First-principles data

DFT-PBE predicts that substitutional O on the N site (ON) (next to 4 Ge) in Ge5N8Sn in R-3m, No. 166 (1 in 16) (remark: doubtful: it includes the strain energy of another functional's geometry) has a substitution energy of -1.6 eV.
DFT-r2SCAN gives substitutional Y on the Th site (YTh) (14-fold site) in intermetallic Th3Al2 in P4/mbm, No. 127 (1 in 18) (remark: doubtful: the cells may differ in a second way, such as a distortion that only some of them made, so their differences needn't come from the stated change) a substitution energy of -0.3 eV.
PBE+D3(BJ) gives substitutional Ga on the Sn site (GaSn) in C6Si5Sn in P3m1, No. 156 (1 in 4) (remark: doubtful: it includes the strain energy of another functional's geometry) a substitution energy of -1.0 eV.
WC predicts that As substituting for Si in SiGe in R-3m (1 in 14) (remark: doubtful: it includes the strain energy of another functional's geometry) has a substitution energy of 0.6 eV.
DFT-PBEsol gives Ga substituting for Mg in Mg3ZnO4 in Pm-3m (1 in 12) a substitution energy of 4.2 eV.
rev-vdW-DF2 predicts that substitutional Sc on the Hf site (ScHf) in hafnium tin sulfide HfSnS4 in P3m1, No. 156 (1 in 4) has a substitution energy of 0.6 eV.
PET-OMat-S (machine-learned potential) gives substitutional Zn on the Ni site (ZnNi) (site 2 of 2) in cobalt nickel silicide CoNi3Si8 in C2/m, No. 12 (1 in 9) a substitution energy of 2.9 eV.
PET-MAD-S 1.6 (machine-learned potential) gives substitutional Hf on the Sc site (HfSc) (site 4 of 4) in scandium indium nitride Sc7InN8 in C2/m, No. 12 (1 in 21) a substitution energy of -0.2 eV.
DFT-PBE predicts that substitutional O on the N site (ON) (next to 2 Hf and 4 Zr) in hafnium zirconium nitride HfZr4N5 in I4/m, No. 87 (1 in 20) has a substitution energy of -1.3 eV.
DFT-r2SCAN predicts that P substituting for N in TaMoN in P4/nmm (1 in 8) has a substitution energy of 3.6 eV.
DFT-PBEsol predicts that substitutional Mn on the vanadium site (Mn_V) in vanadium cobalt nickel silicide VCoNiSi3 in R3m, No. 160 (1 in 4) has a substitution energy of 0.9 eV.
DFT (LDA) predicts that Cu substituting for Co (4-fold site) in Co5O8 in F-43m (1 in 10) (remark: doubtful: it includes the strain energy of another functional's geometry) has a substitution energy of 0.5 eV.